First-principles data

formula, symmetry, system, theory, remark, avg. NN distance r_NN [Å], smallest first-neighbour distance of nickel [Å], longest Ni bond length in the first coordination shell [Å]
iron nickel germanide FeNi2Ge, "P4/mmm, tetragonal", "(001) plane strained biaxially by +2%, remaining dimensions unchanged", DFT-PBEsol, not the ground state, 2.541, 2.541, 2.546